Calculated properties

TiCr2Co9 [P4/mmm] by LDA -> N(E) within ~0.4 eV of E_F 1.211 states/eV per atom
HfCoSi [Pnma], +1% biaxial strain in the (010) plane by PBEsol -> N(E) within ~0.4 eV of E_F 0.685 states/eV per atom, E_strain 2.664 meV atom⁻¹, mean in-plane normal stress in the tension-positive convention 3.072 GPa
Co2C [Pbcn], on the lattice of Co2N by r2SCAN -> N(E) within ~0.4 eV of E_F 1.115 states/eV per atom, shear modulus (VRH average) 96.29 GPa, VRH Young's modulus 260.4 GPa, isotropic Poisson ratio (VRH) 0.352, longitudinal wave velocity of the polycrystalline aggregate 7.205 km/s, transverse elastic wave velocity in the polycrystal 3.443 km/s
WTi5ZrN7 [R3m] by AM05 -> N(E) within ~0.4 eV of E_F 0.422 states/eV per atom
Si6CSn4Ge [P1], -1.5% (010) biaxial strain by LDA -> N(E) within ~0.4 eV of E_F 0.084 states/eV per atom, E_strain 5.445 meV atom⁻¹, mean in-plane normal stress in the tension-positive convention -2.736 GPa
Ca2Ag2Ni7Au [Pm] by optB86b-vdW -> N(E) within ~0.4 eV of E_F 1.062 states/eV per atom
Mg3LuTi2N3O3 [C2/m] by PBEsol -> N(E) within ~0.4 eV of E_F 0.289 states/eV per atom, shear modulus (VRH average) 143.0 GPa, VRH Young's modulus 345.1 GPa, isotropic Poisson ratio (VRH) 0.206, longitudinal wave velocity of the polycrystalline aggregate 8.082 km/s, transverse elastic wave velocity in the polycrystal 4.917 km/s
Mn3Cu5 [P2/m], constrained to the Mn3Pd5 lattice by PBEsol -> N(E) within ~0.4 eV of E_F 0.724 states/eV per atom, maximum atom-resolved spin moment 3.833 μ_B
Sm2CrMoO8 [I-4m2], +3% uniaxial strain along [001] by PBEsol -> N(E) within ~0.4 eV of E_F 1.382 states/eV per atom, spin polarization near E_F 97.93 %, maximum atom-resolved spin moment 5.286 μ_B, E_strain 6.818 meV atom⁻¹, σ (uniaxial, tension positive) 4.765 GPa
W6Si3C2N [P2], +1% biaxial (001) strain at constant perpendicular cell length by HSE06 -> N(E) within ~0.4 eV of E_F 0.341 states/eV per atom, E_strain 5.063 meV atom⁻¹, mean in-plane normal stress in the tension-positive convention 6.121 GPa
Cd3HfRh8 [P3m1], constrained to the Mg3HfRh8 lattice by r2SCAN -> N(E) within ~0.4 eV of E_F 0.691 states/eV per atom
Nb6Ni7 [R-3m] by r2SCAN+rVV10 -> N(E) within ~0.4 eV of E_F 1.054 states/eV per atom